First-principles data

Compound	Symmetry	Method	ΔH_f [eV atom⁻¹]
CrCs2Cl4	#15	r2SCAN+U	-1.88
BeWB4	#191	r2SCAN	-0.03